Computed values

formula  space group  case  functional  ionisation energy [eV]
PbSnTe₂(112̄0) surface  #166  4.5 Å film  HSE06  4.98
pyrite-type SiN₂(110) surface  -  9.4 Å film  HSE06  6.33